Computed values

r2SCAN+rVV10 run on freestanding (111)-oriented monoclinic ZrO2 (P21/c) thin film with a thickness of 3 cation layers, exchange of one O for 2 F on both faces, 4 per face per 49 Å² cell (remark: not checked against measurements; the k-mesh can miss a band edge) finished: ionisation energy (mean of both faces) = 9.75 eV, mean of the top- and bottom-surface EAs = 5.23 eV, computed VBM–CBM gap (counting any surface states) = 4.52 eV
DFT-PBEsol run on Mg/Nb co-doped tetragonal ZrO2 (P42/nmc) with 3.12% Mg and 6.25% Nb on the cation sites, zero external stress, random alloy modelled by one Zr29Nb2MgO64 SQS (remark: not checked against measurements) finished: shortest pseudocubic lattice parameter = 5.061 Å, bpc (apc ≤ bpc ≤ cpc) = 5.061 Å, longest pseudocubic lattice parameter = 5.177 Å
r2SCAN+rVV10 run on H-terminated Si(001)-(2×1), reaction Si2H6(g) + H* → Si2H5* + H2(g) (exchange with a surface group; the molecule's Si atom gives one of its own H atoms to the leaving group, and takes the surface's) at a surface Ge atom next to Si, 2.36 nm² simulation cell finished: transition-state interatomic distance of the Si–Ge bond made in the reaction = 3.82 Å, transition-state interatomic distance of the Si–H bond made in the reaction = 2.70 Å, R(H-H) in the transition-state geometry, new bond = 1.10 Å, R(Si-H) in the transition-state geometry, shorter of the two bonds broken = 1.55 Å, R(Si-H) in the transition-state geometry, longer of the two bonds broken = 1.64 Å, TS bond length of the Ge–H bond that is cleaved = 1.54 Å
binary-encounter-Bethe (BEB) theory on Hartree-Fock orbitals with an ωB97M-V threshold run on gaseous ScCl, name: scandium monochloride (remark: not checked against measurements; its ionization threshold is unsure; Hartree-Fock's electronic state may differ from DFT's; a ground state's spin is unsure; spin-contaminated) finished: maximum of the total ionization cross section σ_ion(E) for electron collisions = 7.93 Å², electron ionization (EI) cross-section peak energy = 56 eV
one-shot HSE06 on r2SCAN+rVV10 orbitals and geometries run on free-standing brookite TiO2(001) slab with 6 cation layers, Miller indices referred to a 9.2 × 5.4 × 5.1 Å cell, NH substituted for O, 2 per 50 Å² surface cell on each side (remark: not checked against measurements; sensitive to the arrangement of H) finished: change in ionization potential relative to the bare film (from the bulk VBM, averaged over both surfaces) = -0.72 eV
DFT-HSE06 run on interstitial F in amorphous In-Ga oxide (In:Ga = 1:2), at a site where it rests at charge -1 as a fluoride ion, with F bonded to Ga at 1.95 Å, In at 2.13 Å, Fermi level at the conduction band minimum, against ½F2 (remark: a learned potential made the glass; not checked against measurements; one site in one model) finished: formation energy of the defect in the -1 charge state = -2.90 eV
r2SCAN+rVV10 on rescaled r2SCAN geometries run on cubic Cu (Fm-3m, cubic), O interstitial (O_{i}), lowest-energy site, O coordinated by 6 Cu, O from H2O with H2 released (remark: the same calculation in r2SCAN missed its lab check on heats of solution) finished: solution energy E_sol excluding zero-point energy = 2.53 eV, E_sol incl. r2SCAN ZPE = 2.31 eV
r2SCAN+rVV10 on r2SCAN geometries run on interstitial Ga atom in borosilicate glass with a B:Si ratio of 4:15, averaged over the lowest-energy site in each cell (remark: not checked against measurements; the glass is a bond-switching model; inside a band) finished: charge-state transition level (+/3+) referenced to the VBM = -0.09 eV
ωB97X-D3(BJ) run on gaseous Al(OH), name: hydroxoaluminium finished: Hirshfeld partial charge on aluminum = 0.25 e, Hirshfeld (stockholder) charge of coordinated OH = -0.25 e
transition-state theory on rev-vdW-DF2//r2SCAN+rVV10 run on pristine Ru(0001), reaction Ru(EtCp)(dmpd) → C14H19Ru* + H* (by C-H scission; Ru(EtCp)(dmpd) = (2,4-dimethylpentadienyl)(ethylcyclopentadienyl)ruthenium) at a full inhibitor layer of bis(dimethylamino)dimethylsilane (bound by SiMe2(NMe2)2 → SiC6H17N2* + ½ H2; 1.9 per nm²), less one molecule per cell,, 1.57 nm² supercell, gas pressure 10 Pa (remark: not checked against measurements; an unconfirmed saddle; with estimated vibrations) finished: Arrhenius activation energy for reaction from the adsorbed state (250 °C) = 0.31 eV, log10(k/s⁻¹) from the adsorbed state at 250 °C = 11.0, log kb (base 10, backward reaction, s⁻¹) at 250 °C = 5.5, base-10 logarithm of the reactive sticking coefficient, 250 °C = 0.0
scalar-relativistic r2SCAN run on neutral Fe atom interacting with a neutral Te atom in vacuum, for the lowest-energy unrestricted determinant found finished: number of excess majority-spin electrons at a distance of 1.3 Å = 4, number of excess majority-spin electrons at a distance of 1.4 Å = 4, number of excess majority-spin electrons at a distance of 1.5 Å = 2, number of excess majority-spin electrons at a distance of 1.6 Å = 4, number of excess majority-spin electrons at a distance of 1.8 Å = 4, number of excess majority-spin electrons at a distance of 2 Å = 4
r2SCAN with semicore states run on amorphous In-Zn oxide (In:Zn = 1:3), Zn atom (bonded to 5 O at 1.96 to 2.45 Å), defect-free, quenched sample 2 (remark: such values missed their lab check; a learned potential made the glass) finished: C_Q (e²qQ/h) of ⁶⁷Zn = 17.7 MHz
harmonic transition-state theory on rev-vdW-DF2 run on N(CH3)2 detachment step on Al–Ni-terminated NiAl(110) (Al(N(CH3)2)2(acac)* → Al(N(CH3)2)(acac)* + N(CH3)2*), acac: acetylacetonate (remark: this method missed its lab check on barriers) finished: log₁₀ of the forward rate constant kf (s⁻¹) at 200 °C = 10.1, log₁₀ of the forward rate constant kf (s⁻¹) at 300 °C = 10.6, log₁₀ of the forward rate constant kf (s⁻¹) at 400 °C = 11.0, log10 of the reverse rate constant in s⁻¹ at 300 °C, per site at unit coverages = 8.9, log10 of the fraction of gas-phase collisions with the surface that lead to reaction at 300 °C = 0.0
ωB97M-V/SMD//B3LYP-D4 run on the third transition state in the aqueous cleavage of the Ga-O bond of Ga(OH)2(H2O)-OIn(OH)2(H2O) (a cluster model of an oxide of In, Ga, Zn or Sn, such as IGZO or ITO) by HF with H3O⁺, 3 further explicit waters, etchant at 1 mol/L, its parts already together, a path on which the metal first binds the new group; at this point: Ga-O breaks and H transfer finished: Wiberg bond index (WBI) for the Ga-O bond to the departing group = 0.20, IAO partial charge of the central Ga = 1.39 e, intrinsic atomic orbital (IAO) charge of the departing oxygen = -0.69 e
ωB97M-V//r2SCAN+rVV10 run on F2* on β-Ga2O3(010) fluorinated with 2.9 on-top and 8.7 bridging F per nm², non-dissociative adsorption, θ = 0.73 nm⁻² (remark: not checked against measurements; the surface is metastable, as it has a lower form; at best metastable, as a reacted form is lower in r2SCAN+rVV10) finished: E_slab+ads − E_slab − E_ads,free = -0.15 eV
r2SCAN ΔSCF run on amorphous GaZnO_x (Ga/Zn = 5/1), Ga atom (neighbours O at 1.88, 1.94, 1.97 and 1.98 Å; H at 1.68 Å; nearest metal Ga at 2.81 Å; 1.68 Å from the defect) at interstitial H (charge -1; as H on metal; nearest metals Ga at 1.7 Å, Ga at 2.0 Å, Ga at 2.5 Å, Zn at 2.9 Å and Ga at 3.1 Å) (remark: not checked against measurements; a learned potential made the glass; usually not the lowest form at this charge; without the cell's charged background, about 0.2 eV higher per unit of positive charge) finished: Ga 2p binding energy relative to the average for gallium in the defect-free film = -0.30 eV
RPBE//rev-vdW-DF2 run on Mo((CH3)3CN)2(N(CH3)2) adsorbed on Mo(321) (remark: the same calculation in rev-vdW-DF2 missed its lab check) finished: ΔE_form (ref. Mo(s), CH4(g), NH3(g), H2(g)) = 8.47 eV
r2SCAN+rVV10 run on a rearranged form of amorphous InGaZnO4 with OH, after adsorbing 3.4 HF per nm², 1.16 nm² cell (remark: a rebuilt layer, which a real surface needn't reach; from a provisional projection; one patch of a glass that a learned potential made) finished: ⟨ICOHP⟩ of H–O bonds, added H bound to 1 O = -8.92 eV, mean H-O bond order (ICOBI) for added H bonded to 1 O = 0.68
rev-vdW-DF2//r2SCAN+rVV10 run on SiO2(101) (α-cristobalite) with a surface hydroxyl density of 4.9 nm⁻² in the form of single silanols, etch step (*O)3Si(OH) + HF(g) → (*O)3SiF + H2O(g) (HF replacing OH), in-plane supercell area: 1.63 nm2 (remark: r2SCAN+rVV10 missed its lab check on barriers) finished: activation energy from the adsorbed state = 1.18 eV, saddle-point energy relative to the separated reactants = 0.55 eV, transition-state energy relative to the adsorbed products = 1.08 eV
DFT-PBEsol run on Al on W's site in a stack of amorphous SiO2 between W(110) electrodes with 1.8 more O per nm², in the electrode's outer plane at interface 1, at a site bonded to 2 O + 8 W, 8.8×10¹³ per cm² (remark: one site in one model) finished: qB(Al), the net Bader charge = 1.49 e
rev-vdW-DF2 run on reaction Ti(N(CH3)2)2(Cp)* → Ti(N(CH3)2)(Cp)* + N(CH3)2* on Si-terminated C49-TiSi2(021) (axes a < c < b) (remark: this method puts whole depositions too far uphill) finished: reaction energy at infinite separation of the adsorbed species = -0.89 eV
r2SCAN ΔSCF on r2SCAN+rVV10 geometries run on a-HfO2 (6.7 OH/nm²), surface Hf atom (bonded to 6 O, and to O of the adsorbate; 3.3 Å below the adsorbate-free surface's top heavy atom) beside intact adsorbed benzaldehyde, coverage 0.84 × 10¹⁴ cm⁻² (remark: its lab check passed, but had no case like this; one small patch, and a learned potential made the glass; less sure for a transition metal in a compound) finished: ΔEB(Hf 4f7/2) relative to the substrate line = 0.27 eV, Hf 4f7/2 initial-state shift vs. the substrate line = 0.20 eV, screening component of the substrate-referenced hafnium 4f7/2 binding-energy shift = 0.07 eV
rev-vdW-DF2 run on CF2 adsorbed on Ir(111), with a quarter layer of O in fcc hollows (2×2), coverage 0.98 per nm², intact (remark: at best metastable, as a reacted form is lower in r2SCAN+rVV10) finished: d_min(C_ads-Ir_surf) = 1.88 Å
B3LYP-D4/C-PCM with no outer waters run on aqueous-phase [Sc(NH3)(OH)(H2O)4]2+, singlet state, octahedral geometry finished: Sc–N(NH3) distance = 2.271 Å, bond distance between scandium and the hydroxyl oxygen = 1.877 Å, minimum Sc–O(H2O) bond distance = 2.169 Å, longest Sc–O(H2O) bond = 2.233 Å